Formula	System	Functional	Remark	Result
pair of neutral Sr and Ba atoms in vacuum	lowest electronic state located, positive if the negative end points away from Ba	scalar-relativistic r²SCAN	-	dipole moment function μ(R) at R = 0.35 Å -2.70 D; dipole moment function μ(R) at R = 0.4 Å -1.14 D; dipole moment function μ(R) at R = 0.45 Å -1.93 D; dipole moment function μ(R) at R = 0.5 Å -1.86 D; dipole moment function μ(R) at R = 0.6 Å -1.68 D; dipole moment function μ(R) at R = 0.7 Å 0.07 D
gaseous AsMe2(NHtBu)	-	PBE0-D3(BJ)	-	dipole moment 1.12 D; HOMO energy level -6.48 eV; calculated HOMO–LUMO gap 6.26 eV; zero-point correction 557.0 kJ/mol; S°_298 448 J/(mol K); wavenumber of the strongest IR-active mode in the harmonic approximation 1259 cm⁻¹
gaseous Ru(C2H5)(C6H6)I	-	ωB97X-D3(BJ)	-	dipole moment 6.75 D
gaseous Zn(EtCp)2	name: bis(ethylcyclopentadienyl)zinc	ωB97M-V without VV10//ωB97X-D3(BJ)	-	dipole moment 1.44 D
gaseous ZrOBr2	name: dibromooxozirconium	ωB97M-V without VV10//ωB97X-D3(BJ)	-	dipole moment 1.93 D
an isolated pair of neutral F and La atoms	lowest electronic state found, positive if the La end is positive	scalar-relativistic r²SCAN	the basis may hold a barely bound electron too tightly	dipole moment function μ(R) at R = 0.35 Å 1.27 D
pair of neutral Mn and Zr atoms in vacuum	lowest electronic state located, positive if the negative end points away from Zr	scalar-relativistic r²SCAN	-	dipole moment function μ(R) at R = 1.2 Å 1.46 D; dipole moment function μ(R) at R = 1.3 Å 1.56 D; dipole moment function μ(R) at R = 1.4 Å 1.57 D; dipole moment function μ(R) at R = 1.5 Å 1.55 D; dipole moment function μ(R) at R = 1.6 Å 1.59 D; dipole moment function μ(R) at R = 1.8 Å 1.12 D
gaseous WH2(NH2NH)Cp	-	ωB97X-D3(BJ)	-	dipole moment 4.16 D
gaseous Ni(C13H14) (C13H14 has SMILES c1c[cH-]c(CCCc2ccc[cH-]2)c1)	from the crystal with space group P21/c, 4 formula units per primitive cell	rev-vdW-DF2	-	dipole moment 0.73 D; Ni-C bond length (avg.) 2.162 Å
gaseous AsCl2(SH)	name: dichloro(sulfanyl)arsine	ωB97M-V without VV10//ωB97X-D3(BJ)	-	dipole moment 2.28 D
gaseous Al(iBu)Cl2	-	PBE0-D3(BJ)	-	dipole moment 2.48 D; HOMO energy level -8.25 eV; calculated HOMO–LUMO gap 7.39 eV; zero-point correction 326.7 kJ/mol; S°_298 423 J/(mol K); wavenumber of the strongest IR-active mode in the harmonic approximation 579 cm⁻¹
an isolated pair of neutral Mo and Ag atoms	lowest electronic state found, positive if the Ag end is positive	scalar-relativistic r²SCAN	-	dipole moment function μ(R) at R = 2.2 Å -1.31 D; dipole moment function μ(R) at R = 2.4 Å -1.31 D
pair of neutral Li and Mn atoms in vacuum	lowest electronic state located, positive if the negative end points away from Mn	scalar-relativistic r²SCAN	-	dipole moment function μ(R) at R = 0.3 Å 1.85 D; dipole moment function μ(R) at R = 0.35 Å 1.99 D; dipole moment function μ(R) at R = 0.4 Å 2.18 D; dipole moment function μ(R) at R = 0.45 Å 2.33 D; dipole moment function μ(R) at R = 0.5 Å 2.49 D; dipole moment function μ(R) at R = 0.6 Å 2.66 D
pair of neutral Cs and Lu atoms in vacuum	lowest electronic state located, positive if the negative end points away from Lu	scalar-relativistic r²SCAN	-	dipole moment function μ(R) at R = 0.9 Å -4.48 D; dipole moment function μ(R) at R = 1 Å -3.58 D; dipole moment function μ(R) at R = 1.1 Å -2.32 D; dipole moment function μ(R) at R = 1.2 Å -1.28 D; dipole moment function μ(R) at R = 1.3 Å -0.49 D; dipole moment function μ(R) at R = 1.4 Å 0.30 D
gaseous SOBr2	name: thionyl bromide	ωB97M-V without VV10//ωB97X-D3(BJ)	-	dipole moment 1.47 D
gaseous WCl3(NH2)	name: amidotrichlorotungsten	ωB97M-V without VV10//ωB97X-D3(BJ)	-	dipole moment 3.26 D
gaseous Si(OSiH3)3(SCH2CH3)	-	ωB97X-D3(BJ)	-	dipole moment 1.53 D
pair of neutral H and Ag atoms in vacuum	lowest electronic state located, positive if the negative end points away from Ag	scalar-relativistic r²SCAN	-	dipole moment function μ(R) at R = 1.2 Å 2.13 D; dipole moment function μ(R) at R = 1.3 Å 2.30 D
gaseous Ga(OMe)3	-	PBE0-D3(BJ)	-	dipole moment 0.00 D; HOMO energy level -7.85 eV; calculated HOMO–LUMO gap 6.95 eV; zero-point correction 328.5 kJ/mol; S°_298 441 J/(mol K); wavenumber of the strongest IR-active mode in the harmonic approximation 1113 cm⁻¹
pair of neutral Li and Ge atoms in vacuum	lowest electronic state located, positive if the negative end points away from Ge	scalar-relativistic r²SCAN	-	dipole moment function μ(R) at R = 0.7 Å -1.86 D; dipole moment function μ(R) at R = 0.8 Å -1.77 D; dipole moment function μ(R) at R = 0.9 Å -1.73 D; dipole moment function μ(R) at R = 1 Å -1.71 D; dipole moment function μ(R) at R = 1.1 Å -1.71 D; dipole moment function μ(R) at R = 1.2 Å -1.74 D
gaseous Rh(OAc)3	name: tris(acetato)rhodium	ωB97M-V without VV10//ωB97X-D3(BJ)	-	dipole moment 0.14 D
gaseous Ti(C6H7N2)2(NMe2)2 (C6H7N2 has SMILES CN=c1cccc[n-]1)	from the crystal with space group Fdd2, 2 formula units per primitive cell	rev-vdW-DF2	-	dipole moment 0.61 D; Ti-N bond length (avg.) 2.083 Å
gaseous SbH2(OSiMe3)	-	PBE0-D3(BJ)	-	dipole moment 0.81 D; HOMO energy level -7.42 eV; calculated HOMO–LUMO gap 6.36 eV; zero-point correction 337.5 kJ/mol; S°_298 440 J/(mol K); wavenumber of the strongest IR-active mode in the harmonic approximation 939 cm⁻¹
pair of neutral K and Fe atoms in vacuum	lowest electronic state located, positive if the negative end points away from Fe	scalar-relativistic r²SCAN	-	dipole moment function μ(R) at R = 0.5 Å -2.83 D; dipole moment function μ(R) at R = 0.6 Å -1.24 D; dipole moment function μ(R) at R = 0.7 Å -1.42 D; dipole moment function μ(R) at R = 0.8 Å -0.44 D; dipole moment function μ(R) at R = 0.9 Å 1.39 D; dipole moment function μ(R) at R = 1 Å 1.49 D
gaseous Sn(NMe2)2	name: bis(dimethylamido)tin	ωB97M-V without VV10//ωB97X-D3(BJ)	-	dipole moment 0.20 D
pair of neutral Pd and Cs atoms in vacuum	lowest electronic state located, positive if the negative end points away from Cs	scalar-relativistic r²SCAN	-	dipole moment function μ(R) at R = 1.4 Å 3.65 D; dipole moment function μ(R) at R = 1.5 Å 4.03 D; dipole moment function μ(R) at R = 1.6 Å 4.44 D; dipole moment function μ(R) at R = 1.8 Å 5.21 D; dipole moment function μ(R) at R = 2 Å 5.83 D; dipole moment function μ(R) at R = 2.2 Å 6.27 D
pair of neutral Cd and Lu atoms in vacuum	lowest electronic state located, positive if the negative end points away from Lu	scalar-relativistic r²SCAN	-	dipole moment function μ(R) at R = 0.4 Å 4.92 D; dipole moment function μ(R) at R = 0.45 Å 0.39 D; dipole moment function μ(R) at R = 0.5 Å 1.57 D; dipole moment function μ(R) at R = 0.6 Å 4.40 D; dipole moment function μ(R) at R = 0.7 Å 4.75 D; dipole moment function μ(R) at R = 0.8 Å 4.74 D
gaseous SiMe3(CH2tBu)	-	PBE0-D3(BJ)	-	dipole moment 0.04 D; HOMO energy level -7.77 eV; calculated HOMO–LUMO gap 7.49 eV; zero-point correction 684.6 kJ/mol; S°_298 476 J/(mol K); wavenumber of the strongest IR-active mode in the harmonic approximation 856 cm⁻¹
gaseous HfCl3(NEtMe)	-	PBE0-D3(BJ)	-	dipole moment 3.49 D; HOMO energy level -7.28 eV; calculated HOMO–LUMO gap 5.90 eV; zero-point correction 298.4 kJ/mol; S°_298 480 J/(mol K); wavenumber of the strongest IR-active mode in the harmonic approximation 383 cm⁻¹
pair of neutral Li and I atoms in vacuum	lowest electronic state located, positive if the negative end points away from I	scalar-relativistic r²SCAN	-	dipole moment function μ(R) at R = 0.8 Å 1.33 D; dipole moment function μ(R) at R = 0.9 Å 0.75 D; dipole moment function μ(R) at R = 1 Å -0.21 D; dipole moment function μ(R) at R = 1.1 Å -1.47 D; dipole moment function μ(R) at R = 1.2 Å -2.68 D; dipole moment function μ(R) at R = 1.3 Å -3.50 D
gaseous HfFCl	name: chlorofluorohafnium	ωB97M-V without VV10//ωB97X-D3(BJ)	-	dipole moment 0.96 D
gaseous TeMe(SiH3)	name: methyl(silyl)tellurium	ωB97M-V without VV10//ωB97X-D3(BJ)	-	dipole moment 1.10 D